First-principles data

| Formula | Space group | Functional | Density of states within about 0.4 eV of the Fermi level [states/eV per atom] |
|---|---|---|---|
| CaRu6P4 | P-6m2 | OFR2 | 0.584 |